DFT results

Calculations on SnMnAu2S4 (I-42m, tetragonal) with GGA-PBEsol yield a ρ of 6.460 g/cc, an average distance from each atom to its closest neighbor of 2.391 angstrom, a cell parameter a of 5.617 angstrom, a unit-cell edge length c of 11.34 angstrom and an avg. NN distance at the Au site (4 neighbors) of 2.469 angstrom.
With GGA-PBEsol, we obtain for NbSc2SrO6 (R32, rhombohedral) a ρ of 4.838 g/cc, an average distance from each atom to its closest neighbor of 2.003 angstrom, a cell parameter a of 5.641 angstrom, a unit-cell edge length c of 13.69 angstrom and an avg. NN distance at the Nb site (3 neighbors) of 1.931 angstrom.
Calculations on ZrHfGeSiSe8 (I-4, tetragonal) with GGA-PBE yield a ρ of 6.046 g/cc, an average distance from each atom to its closest neighbor of 2.474 angstrom, a cell parameter a of 6.268 angstrom, a unit-cell edge length c of 14.01 angstrom and a mean first-shell distance at the Se site of 2.423 angstrom.
Calculations on ordered Hg0.5Cd0.5Se (P3m1, trigonal) with GGA-PBEsol yield a ρ of 6.835 g/cc, an average distance from each atom to its closest neighbor of 2.645 angstrom, a cell parameter a of 4.327 angstrom, a unit-cell edge length c of 7.057 angstrom and an avg. NN distance at the Cd site (4 neighbors) of 2.642 angstrom.
With PBE+D3(BJ), we obtain for Sn2GeTe3S2Se (P3m1) a ρ of 6.200 g/cc, an average distance from each atom to its closest neighbor of 2.777 angstrom, a cell parameter a of 3.966 angstrom, a unit-cell edge length c of 16.44 angstrom and an avg. NN distance at the Ge site (6 neighbors) of 2.728 angstrom.
With GGA-PBEsol, we obtain for SnCdLu (F-43m, cubic) a ρ of 8.764 g/cc, an average distance from each atom to its closest neighbor of 2.924 angstrom, a cell parameter a of 6.752 angstrom and an avg. NN distance at the Cd site (8 neighbors) of 2.924 angstrom.
With r²SCAN, we obtain for Sn6C5Ge (P31m, trigonal) a ρ of 6.574 g/cc, an average distance from each atom to its closest neighbor of 2.227 angstrom, a cell parameter a of 6.385 angstrom, a unit-cell edge length c of 6.046 angstrom and a mean first-shell distance at the Sn site of 2.215 angstrom.
Calculations on Pt4GeSi3 (R3m) with GGA-PBEsol yield a ρ of 12.96 g/cc, an average distance from each atom to its closest neighbor of 2.493 angstrom, a cell parameter a of 6.955 angstrom, a unit-cell edge length c of 8.601 angstrom and an avg. NN distance at the Pt site (13 neighbors) of 2.938 angstrom.
With rVV10, we obtain for FeTiI6 (R3, rhombohedral) a ρ of 5.169 g/cc, an average distance from each atom to its closest neighbor of 2.791 angstrom, a cell parameter a of 6.996 angstrom and an avg. NN distance at the Fe site (6 neighbors) of 2.822 angstrom.
Calculations on SnMgO2 (Pm) (at 1.5 GPa) with rev-vdW-DF2 yield a ρ of 4.630 g/cc, an average distance from each atom to its closest neighbor of 2.050 angstrom and an avg. NN distance at the Mg site (3 neighbors) of 2.010 angstrom.
Calculations on zinc-blende MnN (F-43m) (+1% biaxial strain in the (110) plane) with GGA-PBEsol yield a ρ of 6.141 g/cc, an average distance from each atom to its closest neighbor of 1.819 angstrom, a shortest N–neighbor distance in the first coordination shell of 1.819 angstrom, a maximum distance from N to its first-shell neighbors of 1.827 angstrom and an out-of-plane strain ε⊥ for the (110) orientation of -1.769 %.
In experiments on K3Bi (Fm-3m), a = 8.805 Å (BiF3 type, high-temperature phase, above 673 K). In experiments on K3Bi (hexagonal, P63/mmc), the density is 2.98 g/cm³ (calculated (X-ray) density). Calculations on cubic potassium bismuthide with GGA-PBEsol yield a ρ of 3.468 g/cc, an average distance from each atom to its closest neighbor of 3.702 angstrom, a cell parameter a of 8.549 angstrom and an avg. NN distance at the K site (8 neighbors) of 3.702 angstrom.
When MoC (phase not stated) is measured, the density is 9.15 g/cm³ (calculated from X-ray cell). With GGA-PBEsol, we obtain for MoC (P63/mmc) a ρ of 8.976 g/cc, an average distance from each atom to its closest neighbor of 2.160 angstrom, a cell parameter a of 2.927 angstrom, a unit-cell edge length c of 5.384 angstrom and an avg. NN distance at the C site (6 neighbors) of 2.160 angstrom.
Calculations on FeTiSr2O6 (P4/mmm, tetragonal) with GGA-PBEsol yield a ρ of 5.507 g/cc, an average distance from each atom to its closest neighbor of 2.052 angstrom, a cell parameter a of 3.860 angstrom, a unit-cell edge length c of 7.587 angstrom and an avg. NN distance at the Ti site (6 neighbors) of 1.936 angstrom.
In the lab, InNa (B32, Fd-3m) shows a density of 4.7 g/cm³. Calculations on InNa (R-3m, rhombohedral) with GGA-PBE yield a ρ of 4.107 g/cc, an average distance from each atom to its closest neighbor of 3.370 angstrom, a cell parameter a of 3.437 angstrom, a unit-cell edge length c of 16.34 angstrom and a shortest interatomic distance involving In of 3.370 angstrom.
Calculations on AlBNAs (P-6m2, hexagonal) with PBE+D3(BJ) yield a ρ of 3.527 g/cc, an average distance from each atom to its closest neighbor of 1.881 angstrom, a cell parameter a of 3.257 angstrom, a unit-cell edge length c of 6.493 angstrom and an avg. NN distance at the As site (3 neighbors) of 1.881 angstrom.